Calculated properties

Task: estimate the transition-state theory on r2SCAN+rVV10 result for the reaction [C4H9S]* + Zr(NMe2)4 → NMe2* + [C4H9S]Zr(NMe2)3 (Zr(NMe2)4 = tetrakis(dimethylamido)zirconium) at a full inhibitor layer of butanethiol (bound by BuSH → C4H9S* + ½ H2; 5.6 per nm²), less one molecule per cell, on bare (100) face of TiN (1.78 nm² supercell, gas pressure 10 Pa) (remark: not checked against measurements; a higher saddle may lie on the way; from a constrained structure, not a true saddle; other bonds change too; the reference layer relaxed to a lower form; with estimated vibrations).
Answer: log10 of the rate constant of the reverse reaction in s⁻¹ at 250 °C 0.3

Q: What does transition-state theory on r2SCAN+rVV10 give for the reaction WCl5 → WCl4* + Cl* at a full inhibitor layer of (dimethylamino)trimethylsilane (bound by SiMe3(NMe2) → SiC5H14N* + ½ H2; 2.0 per nm²) on clean (110) surface of tungsten (1.48 nm² supercell, gas pressure 10 Pa) (remark: not checked against measurements; from a constrained structure, not a true saddle; other bonds change too; the inhibitors move aside, over an unknown barrier; with estimated vibrations)?
A: The log10 of the rate constant of the reverse reaction in s⁻¹ at 400 °C is 8.4.

Task: estimate the transition-state theory on optB88-vdW//r2SCAN+rVV10 result for the reaction MoO2Br2 → MoO2Br* + Br* (with one of the surface's OH pulled off it and onto the Mo) on model native oxide of Cu: Cu₂O(100), bridging OH coverage 5.6 per nm² (1.43 nm² supercell, gas pressure 10 Pa) (remark: r2SCAN+rVV10 missed its lab check on sticking probabilities).
Answer: log10 of the rate constant of the reverse reaction in s⁻¹ at 250 °C 4.0

Task: estimate the transition-state theory on optB88-vdW//r2SCAN+rVV10 result for the reaction Ru(EtCp)2 → C14H17Ru* + H* (by C-H scission; Ru(EtCp)2 = bis(ethylcyclopentadienyl)ruthenium) at a full inhibitor layer of (dimethylamino)trimethylsilane (bound by SiMe3(NMe2) + H* → SiC3H9* + C2H7N; 2.5 per nm²) on amorphous RuO₂ film on Ru(0001) bearing 3.8 OH/nm² (model of the native oxide on Ru) (1.57 nm² supercell, gas pressure 10 Pa) (remark: not checked against measurements; a product has no bond to the surface, and might desorb; from a constrained structure, not a true saddle; its electronic state is in doubt; one patch of a glass that a learned potential made; with estimated vibrations).
Answer: log10 of the rate constant of the reverse reaction in s⁻¹ at 250 °C 8.4

Q: What does transition-state theory on r2SCAN+rVV10 give for the reaction Hf(NMe2)4 → C8H23HfN4* + H* (by C-H scission; Hf(NMe2)4 = tetrakis(dimethylamido)hafnium) at a full inhibitor layer of acetic acid (bound by AcOH → C2H3O2* + ½ H2; 7.6 per nm²) on clean (0001) surface of ruthenium (1.57 nm² supercell, gas pressure 10 Pa) (remark: not checked against measurements; a higher saddle may lie on the way; a product has no bond to the surface, and might desorb; the inhibitors move aside, over an unknown barrier; with estimated vibrations)?
A: The log10 of the rate constant of the reverse reaction in s⁻¹ at 250 °C is 1.6.

Task: estimate the transition-state theory on rev-vdW-DF2//r2SCAN+rVV10 result for the reaction [C2H5O]* + HfCl4 → Cl* + [C2H5O]HfCl3 at a full inhibitor layer of ethanol (bound by EtOH + OH* → C2H5O* + H2O; 4.7 per nm²) on a-Ta₂O₅ with an OH site density of 4.7 sites/nm² (1.27 nm² supercell, gas pressure 10 Pa) (remark: not checked against measurements; from a constrained structure, not a true saddle; in the adsorbed product the ligand only bridges to the surface; one patch of a glass that a learned potential made; the products lie above the transition state; the slab has a lower form; the top may be a constrained point on the way into the layer; with estimated vibrations).
Answer: log10 of the rate constant of the reverse reaction in s⁻¹ at 250 °C 3.7

Task: estimate the transition-state theory on r2SCAN+rVV10 result for the reaction N-H* + Ru(EtCp)2 → N-Ru(EtCp)* + EtCpH (Ru(EtCp)2 = bis(ethylcyclopentadienyl)ruthenium) on AlN(0001) with θ(NH₂) = 0.75 and θ(NH₃) = 0.25 per top-layer Al atom (1.00 nm² supercell, gas pressure 10 Pa) (remark: this method missed its lab check on sticking probabilities; a lower path may exist; the polar slab has an unscreened field).
Answer: log10 of the rate constant of the reverse reaction in s⁻¹ at 250 °C 12.4 and log10 of the probability of reaction per gas-surface collision at 250 °C -30.5

Q: What does transition-state theory on optB88-vdW//r2SCAN+rVV10 give for the reaction O-H* + MoCl5 → O-MoCl4* + HCl at a full inhibitor layer of (dimethylamino)trimethylsilane (bound by SiMe3(NMe2) + H* → SiC3H9* + C2H7N; 2.7 per nm²), less one molecule per cell, on OH-terminated a-WO₃ (4.1 OH/nm²) as a model for tungsten native oxide (1.46 nm² supercell, gas pressure 10 Pa) (remark: not checked against measurements; a product has no bond to the surface, and might desorb; a surface atom is drawn up, over an unknown barrier; from a constrained structure, not a true saddle; may be too low, as electrons probably enter the slab's coarsely sampled conduction band; one patch of a glass that a learned potential made; with estimated vibrations)?
A: The log10 of the rate constant of the reverse reaction in s⁻¹ at 400 °C is 2.7.

Q: What does transition-state theory on HSE06-D3(BJ)//r2SCAN+rVV10 give for the reaction O-H* + Hf(NMe2)4 → O-Hf(NMe2)3* + HNMe2 (Hf(NMe2)4 = tetrakis(dimethylamido)hafnium) on hydroxylated ZrO₂(1̄11) in the monoclinic phase, with 4.5 bridging OH/nm² (1.33 nm² supercell, gas pressure 10 Pa) (remark: r2SCAN+rVV10 missed its lab check on sticking probabilities)?
A: The log10 of the rate constant of the reverse reaction in s⁻¹ at 250 °C is 6.7 and the log10 of the probability of reaction per gas-surface collision at 250 °C is 0.0.

Task: estimate the transition-state theory on rev-vdW-DF2//r2SCAN+rVV10 result for the reaction MoCl5 → MoCl4* + Cl* at a full inhibitor layer of benzenethiol (bound by PhSH → C6H5* + S* + ½ H2; 2.0 per nm²), less one molecule per cell, on bare Mo(110) (1.54 nm² cell, gas at 10 Pa) (remark: not checked against measurements; from a constrained structure, not a true saddle; other bonds change too; with estimated vibrations).
Answer: log10 of the rate constant of the reverse reaction in s⁻¹ at 400 °C 9.9

Task: estimate the transition-state theory on r2SCAN+rVV10 result for the reaction MoOCl4 → MoOCl3* + Cl* on bare Ir(111) (1.02 nm² cell, gas at 10 Pa) (remark: this method missed its lab check on sticking probabilities; a lower, reacted state exists; other bonds change too).
Answer: log10 of the rate constant of the reverse reaction in s⁻¹ at 250 °C 8.8

Task: estimate the transition-state theory on rev-vdW-DF2//r2SCAN+rVV10 result for the reaction C4H10O3P* + H2 → BuPO3H2 + H* at a full inhibitor layer of butylphosphonic acid (bound by BuPO3H2 → PC4H10O3* + ½ H2; 5.4 per nm²) on clean (111) surface of copper (1.48 nm² supercell, gas pressure 10 Pa) (remark: r2SCAN+rVV10 missed its lab check on layers' densities and losses; the saddle may be that of another motion; the top comes before the co-reactant splits).
Answer: log10 of the rate constant of the reverse reaction in s⁻¹ at 250 °C 1.4 and log10 of the probability of reaction per gas-surface collision at 250 °C -12.6

Q: What does transition-state theory on r2SCAN+rVV10 give for the reaction MoO2Br2 → MoO2Br* + Br* on clean (0001) surface of cobalt (0.84 nm² supercell, gas pressure 10 Pa) (remark: this method missed its lab check on sticking probabilities)?
A: The log10 of the rate constant of the reverse reaction in s⁻¹ at 250 °C is 9.0.

Task: estimate the transition-state theory on optB88-vdW//r2SCAN+rVV10 result for the reaction HfCp(NMe2)3 → Hf(C5H5)(NMe2)2* + NMe2* (opening one of the surface's Si-O bonds; HfCp(NMe2)3 = (cyclopentadienyl)tris(dimethylamido)hafnium) on dried amorphous SiO2, with strained, exposed Si and 1.4 free OH per nm² (1.45 nm² cell, gas at 10 Pa) (remark: r2SCAN+rVV10 missed its lab check on sticking probabilities; a lower path may exist; an unconfirmed saddle; one patch of a glass that a learned potential made; the slab has a lower form; with estimated vibrations).
Answer: log10 of the rate constant of the reverse reaction in s⁻¹ at 250 °C -1.6 and log10 of the probability of reaction per gas-surface collision at 250 °C 0.0

Q: What does transition-state theory on r2SCAN+rVV10 give for the reaction Ru(cymene)(chd) → C16H21Ru* + H* (by C-H scission; Ru(cymene)(chd) = (1,3-cyclohexadiene)(p-cymene)ruthenium) on bare C54-TiSi2(001) (1.57 nm² cell, gas at 10 Pa) (remark: this method missed its lab check on sticking probabilities; a higher saddle may lie on the way; the slab has a lower form)?
A: The log10 of the rate constant of the reverse reaction in s⁻¹ at 250 °C is 7.6 and the log10 of the probability of reaction per gas-surface collision at 250 °C is 0.0.